In-Zn-O in the amorphous phase (In:Zn at. ratio 1:3), O atom (bonded to 4 Zn; 3.38 Å from the defect) at an O vacancy with one H 3.4 Å away (charge -1; as H on metal; the missing O was bonded to 4 Zn; the metals nearest to the vacant site are In at 1.8 Å, Zn at 1.9 Å, Zn at 1.9 Å, Zn at 2.7 Å and Zn at 3.1 Å) by LAK on r2SCAN geometries (remark: such values missed their lab check; a learned potential made the glass; it may ionize in a larger cell; metals trap two of the electrons, and in HSE06 such forms are almost never as stable as charge +1) -> quadrupole coupling C_Q of ¹⁷O 2.60 MHz